{"compound": "theta-alumina", "system": "vacancy–Hf complex (Vac_Al–Hf_Al)", "method": "DFT-HSE06", "remark": "at or just beyond a band edge in HSE06", "transition level above valence band (-2/-3) [eV]": 6.73, "transition level below conduction band (-2/-3) [eV]": -0.16}
{"compound": "YZnSn2", "space_group": "P4/nmm, No. 129", "system": "single ruthenium impurity atom", "method": "DFT-r2SCAN", "remark": "it replaces Zn", "heat of solution at saturation [eV]": 0.68, "change of volume [Å³ per solute atom]": -1.7}
{"compound": "Al3BN4", "space_group": "Cm, No. 8", "method": "DFT-r2SCAN", "nearest neighbours (B–N) [Å]": 1.60, "nearest neighbours (Al–N) [Å]": 1.81}
{"compound": "Ge8Se7S", "space_group": "P-1, No. 2", "system": "Co incorporated on the Ge sublattice, site multiplicity 2, Wyckoff letter i, coordinates 0.33, 0.73, 0.63", "method": "DFT-HSE06", "emission width at 300 K (hole capture at charge -1) [eV]": 0.24}
{"compound": "GaAlSb2", "space_group": "R3m, No. 160", "system": "Si incorporated on the Ga sublattice", "method": "DFT-HSE06", "transition level above valence band (+1/0) [eV]": 1.05, "transition level below conduction band (+1/0) [eV]": 0.00}
{"compound": "(10-17)-oriented SrCaTe2 surface", "space_group": "R-3m, No. 166", "system": "top layer a half-occupied layer of Ca, then Te", "method": "r2SCAN+rVV10", "surface energy [J/m2]": 0.65}
{"compound": "zinc blende ZnTe", "system": "vacancy–Al complex (Vac_Te–Al_Zn)", "method": "DFT-r2SCAN", "remark": "the host may rearrange around Al_Zn–v_Te(-1); Al_Zn–v_Te can rearrange into a lower defect", "transition level above valence band (+1/-1) [eV]": 1.05}
{"compound": "GdCuO2", "space_group": "R-3m", "system": "(01-12) surface, ending in O over GdCu", "method": "DFT-r2SCAN", "moment within spheres of topmost atoms (Gd) [μB]": 6.82}
{"compound": "half-Heusler ScAuSn", "space_group": "F-43m", "system": "neutral Sn vacancy, Sn-rich", "method": "DFT-r2SCAN", "remark": "ends as Au on Sn's site beside a vacancy of Au", "defect formation energy [eV]": 3.11}
{"compound": "(100)-oriented Tb3InN surface", "space_group": "Pm-3m, No. 221", "system": "top layer TbIn, then Tb2N and, on the other side, top layer Tb2N, then TbIn", "method": "DFT-r2SCAN", "mean surface energy [J/m²]": 1.20, "mean tensile surface stress averaged over directions [N/m]": 1.6}
{"compound": "(001)-oriented MgGa2SnN4 surface", "space_group": "I-42m, No. 121", "system": "top layer a half-occupied layer of Ga, then 2 N", "method": "DFT-r2SCAN", "surface energy [J/m2]": 2.84}
{"compound": "(101)-oriented Ag2InAlTe4 surface", "space_group": "I-4, No. 82", "system": "top layer Te, then Al, Te and In, from the bulk band edges", "method": "r2SCAN+rVV10", "ionization energy [eV]": 5.39}